* Nb3WSe8, neutral niobium vacancy (V_Nb) (site 1 of 3) in a sheet, simulation box of 36 atoms: r²SCAN work function 5.60 eV